1. bare TiN(100), reaction Zr(NMe2)4 → C8H23N4Zr* + H* (by C-H scission, on the surface's metal atoms; Zr(NMe2)4 = tetrakis(dimethylamido)zirconium) at a full inhibitor layer of bis(dimethylamino)dimethylsilane (bound by SiMe2(NMe2)2 → SiC4H12N* + C2H6N*; 1.1 per nm²), less one molecule per cell,, 1.78 nm² cell, gas at 10 Pa: transition-state theory on r²SCAN+rVV10 (remark: not checked against measurements; its electronic state is in doubt; with estimated vibrations) Ea(from adsorbed state, 250 °C) in the Arrhenius rate law 1.32 eV, log10 A (s⁻¹), reaction from the adsorbed state, 250 °C 13.1, log10 k_fwd (k_fwd in s⁻¹, adsorbed reactant) at 250 °C 0.4, log kb (base 10, backward reaction, s⁻¹) at 250 °C 5.6, log10 of the fraction of impinging molecules that react at 250 °C 0.0
2. single Rh atom on suspended pristine single-layer h-BN, 4% biaxial tension applied, at the transition state for crossing the sheet: r²SCAN+rVV10 out-of-plane distance from the centre plane of the sheet 0.10 angstrom, Rh Bader charge 0.01 e, Rh magnetic moment (Hirshfeld) 0.70 Bohr magnetons, total spin moment of the cell 1 Bohr magnetons, shortest Rh-B distance 1.88 angstrom, shortest Rh-N distance 1.94 angstrom
3. non-crystalline InGaZnO4, O atom (bonded to 1 In, 1 Ga and 1 Zn; 2.85 Å from the defect) at interstitial H (charge -1; as H on metal; nearest metals Ga at 1.8 Å, In at 2.0 Å, Zn at 2.3 Å, Ga at 2.9 Å and In at 3.2 Å): LAK on r²SCAN geometries (remark: such values missed their lab check; a learned potential made the glass; usually not the lowest form at this charge; includes a lasting rearrangement of the glass) ¹⁷O quadrupolar coupling constant C_Q -3.18 MHz
4. the aqueous cleavage of the Si-N bond of Si(OH)2-NH in the ring Si(OH)2NH(SiH2NH)2 (a cluster model of silicon nitride) by HF, 3 further explicit waters, etchant at 1 mol/L, associative path: PBE0-D3(BJ)/SMD//B3LYP-D4 (remark: this method missed its lab check; the change with temperature is unreliable; ωB97M-V's Si-N barriers are far below those from measured etch rates) log10 k (Eyring, per bond, k in s⁻¹, 80 °C, 1 M etchant) 4.8
5. gaseous MoO(NMe2)2, name: bis(dimethylamido)oxomolybdenum: binary-encounter-Bethe (BEB) theory on Hartree-Fock orbitals with an ωB97M-V threshold (remark: not checked against measurements; Hartree-Fock's electronic state may differ from DFT's) σ_ion (total, electron impact, 8 eV) 0.497 Å², σ_ion (total, electron impact, 10 eV) 1.11 Å², σ_ion (total, electron impact, 12 eV) 1.99 Å², σ_ion (total, electron impact, 15 eV) 3.63 Å², σ_ion (total, electron impact, 20 eV) 7.85 Å², σ_ion (total, electron impact, 30 eV) 14.4 Å²
6. amorphous In-Ga-Zn oxide (In:Ga:Zn = 2:1:1), Ga atom (bonded to 4 O; 2.82 Å from the defect) at interstitial H (charge +1; as a hydroxyl; nearest metals Zn at 2.3 Å, Zn at 2.3 Å, In at 2.6 Å, Ga at 2.8 Å and In at 3.0 Å): LAK on r²SCAN geometries (remark: such values missed their lab check; a learned potential made the glass) ⁷¹Ga NMR quadrupolar coupling parameter C_Q -7.2 MHz
7. interstitial O near the interface of amorphous Al2O3 on amorphous InGaZn4O7, 7.0 Å into the amorphous InGaZn4O7 from interface 2, bonded to 1 In + 3 Zn at charge +2, bonded to 1 Ga + 2 In + 1 Zn at charge -2: HSE06 (remark: one site in one model; shallow levels aren't counted; the defect moves or rebonds away from this site) equilibrium charge state for EF = E_VBM of a-InGaZn4O7 2 e, stable charge state at the CBM of amorphous InGaZn4O7 -2 e
8. the gas-phase ion-pair formation e⁻ + GaF(OH)2 → GaF(OH)⁺ + OH⁻ + e⁻: PBE0-D3(BJ)//ωB97X-D3(BJ) (remark: not checked against measurements) thermochemical threshold Eth(0 K) 11.06 eV
9. complex formed by GaF3 and SiH3N(CH3)2 in the gas phase before they exchange ligands to produce Ga(N(CH3)2)F2 and SiH3F, total electron spin 0: ωB97X-D3(BJ) ΔS with respect to the free reactants at 298 K and 1 bar -168.9 J/(mol K), Hirshfeld partial charge summed over the first reactant's atoms -0.36 e
10. gas-phase dissociative electron attachment e⁻ + Zn(OH)(acac) → Zn(OH)⁻ + acac, acac: acetylacetonato: ωB97M-V//ωB97X-D3(BJ) (remark: not checked against measurements) thermochemical threshold Eth(0 K) 2.53 eV
11. amorphous In-Ga-Zn-O (In:Ga:Zn = 2:1:3), Zn atom (bonded to 5 O; 2.91 Å from the defect) at an O vacancy (charge 0; the missing O was bonded to 2 In, 1 Ga and 1 Zn; nearest metals Ga at 1.7 Å, In at 2.1 Å, In at 2.4 Å, Zn at 2.7 Å and Zn at 2.9 Å): HSE06 on r²SCAN geometries (remark: such values missed their lab check; a learned potential made the glass; it may ionize in a larger cell) QCC C_Q for Zn-67 20.2 MHz
12. an isolated pair of neutral Br and Ba atoms, lowest electronic state found, relative to the separate atoms: scalar-relativistic CCSD(T) (remark: not checked against measurements) pair interaction energy at an interatomic distance of 0.4 Å 5284.9 eV, pair interaction energy at an interatomic distance of 0.45 Å 3748.6 eV, pair interaction energy at an interatomic distance of 0.5 Å 2757.3 eV, pair interaction energy at an interatomic distance of 0.8 Å 585.9 eV, pair interaction energy at an interatomic distance of 0.9 Å 373.7 eV, pair interaction energy at an interatomic distance of 1 Å 249.9 eV
13. the first transition state in the aqueous cleavage of the Sn-O bond of Sn(OH)2F-OSn(OH)3 (a cluster model of SnO2) by F⁻, 3 further explicit waters, etchant at 1 mol/L, a path on which the metal first binds the new group; at this point: Sn-F forms: B3LYP-D4/C-PCM tin–oxygen separation along the bond to the leaving group 2.126 angstrom, abs(ν_imag) 85 1/cm, Sn-F distance (forming bond) 2.986 angstrom, forming bond–leaving group bond angle 74 deg
14. polar orthorhombic (Pca21) Hf0.5Zr0.5O2, (001) film at +1% biaxial strain, one quasi-random Hf16Zr16O64 cell: r²SCAN+rVV10 effective coordination number of Hf 6.7, average bond length of Hf 2.140 angstrom, effective coordination number of Zr 6.7, average bond length of Zr 2.152 angstrom, effective coordination number of O 3.4, average bond length of O 2.145 angstrom
15. HfO2(-111) (monoclinic, fluorinated, 18.3 F/nm²), one impact of a neutral 25 eV Ar atom, incident along the normal, aimed at a point 0.1 Å from the highest atom, which is F, on a line that passes 0.08 Å from F 1.8 Å above the top and 0.69 Å from Hf at the top, slab at 0 K: r²SCAN molecular dynamics (remark: the total energy wasn't well conserved; one trajectory, not a mean) final KE of the retained atoms (t = 393 fs) 6.85 eV, increase in potential energy at the end of the 393 fs run 8.67 eV, cumulative energy removed by heat-bath damping at the end of the run (t = 393 fs) 9.89 eV
16. SiO2 on (110)-oriented Si, Si atom (bonded to 3 Si at 2.35 to 2.40 Å; 2.2 Å from the defect's centre; 4.6 Å into the Si from the interface) at a Si vacancy (charge -1; spin moment 1 μB; 4.8 Å into the Si from the interface) in a stack: PBEsol ΔSCF on HSE06 geometries (remark: atoms' shifts narrowly missed their lab check; one small model of the interface; includes a move of the unpaired electrons, which photoemission may not show; the frozen core made Si's shifts 12% too large in test molecules) Si 2p chemical shift due to final-state effects, relative to the same atom in the defect-free system -0.42 eV
17. rutile SnO2, interstitial W atom (W_i): DD-RSH-CAM (remark: a lower state may be missing; spin-orbit coupling matters here, and is left out; less sure for a partly filled d or f shell; a charge may not be stable; the host's gap may be too wide; the guest may have taken a host atom's site; this method missed its lab check) trap level Et − Ev (4+/5+) 2.14 eV, trap depth Ec − Et (4+/5+) 2.01 eV
18. Ir + Bi system (two neutral atoms in free space), head-on approach along the lowest potential curve found, at the stated c.m. energy: scalar-relativistic r²SCAN (remark: not checked against measurements) closest-approach distance at 300 eV 1.057 angstrom, closest-approach distance at 1000 eV 0.802 angstrom, closest-approach distance at 3000 eV 0.602 angstrom
19. α-quartz SiO2, Zr–vacancy defect pair (Zr_Si–V_O), q = 0: r²SCAN (remark: the vacancy's electrons may be shared out unevenly) Bader charge of one Si atom 2.1 Å from the defect center 1.99 e, Bader charge of one O atom 2.2 Å from the defect center -1.43 e, 2-atom average of the O net atomic charge (Bader) at 2.3 Å from the defect center -1.43 e, Bader charge of one O atom 3.0 Å from the defect center -1.62 e, Bader charge of one O atom 3.2 Å from the defect center -1.63 e, 2-atom average of the O net atomic charge (Bader) at 3.3 Å from the defect center -1.62 e
20. amorphous In-Ga-Zn-O (In:Ga:Zn = 1:4:1), Ga atom (with a share of the trapped electrons; neighbours O at 1.86, 1.91 and 1.97 Å; nearest metal Ga at 2.44 Å; 1.61 Å from the defect) at an O vacancy holding one H (charge -1; as H on metal; the missing O was bonded to 3 Ga; nearest metals Ga at 1.5 Å, Ga at 1.6 Å, Ga at 2.1 Å, Ga at 2.7 Å and Ga at 3.4 Å): r²SCAN (remark: such values missed their lab check; a learned potential made the glass; metals trap two of the electrons, and in HSE06 such forms are almost never as stable as charge +1) ⁷¹Ga NMR quadrupolar coupling parameter C_Q -27.6 MHz, EFG tensor asymmetry 0.77
21. *SiH3F → *SiH2F + *H on C54-TiSi2(111) (Si-terminated): harmonic transition-state theory on optB88-vdW//rev-vdW-DF2 (remark: the same calculation in rev-vdW-DF2 missed its lab check on barriers; DFT didn't follow the whole path; the saddle is mainly another motion than the bond's breaking) log10 k_fwd (s⁻¹) at 200 °C 10.5, log10 k_fwd (s⁻¹) at 300 °C 10.9, log10 k_fwd (s⁻¹) at 400 °C 11.2, 300 °C reverse rate constant per site at unit coverages, log10(k/s⁻¹) 9.4, log10 of the reactive sticking probability at 300 °C -1.6
22. amorphous In-Ga-Zn-O (In:Ga:Zn = 10:1:1), O atom (bonded to 2 In and 2 Zn; 3.31 Å from the defect) at an O vacancy (charge +2; the missing O was bonded to 2 In and 1 Zn; nearest metals In at 2.1 Å, Zn at 2.2 Å, In at 2.6 Å, In at 3.3 Å and In at 3.4 Å): r²SCAN (remark: such values missed their lab check; a learned potential made the glass) ¹⁷O quadrupolar coupling constant C_Q 1.64 MHz, EFG tensor asymmetry 0.10
23. adsorbate-free Ir(111), surface Ir atom (bonded to 9 Ir, and to O of the adsorbate; 0.1 Å above the adsorbate-free surface's top heavy atom; one of 2 alike) beside intact adsorbed OH, adsorbate coverage of 0.98 per nm²: r²SCAN on r²SCAN+rVV10 geometries Bader atomic charge q(Ir) in the electronic ground state 0.15 e, Ir Bader charge (core-hole state, incl. hole charge) -0.01 e
24. Si(111) slab with a single H atom adsorbed on every top-layer atom, band of the C-H stretch of CH2 bonded to C and N (the lower in wavenumber of 2 such; 3 modes per cell) at the reacting site after the step Si-H* + Hf(NEtMe)4 → Si-Hf(NEtMe)3* + HNEtMe, computational cell 1.2 nm² in area: PBEsol (remark: not checked against measurements; the product may have lower forms) infrared intensity per cell for polarization perpendicular to the surface 110 km/mol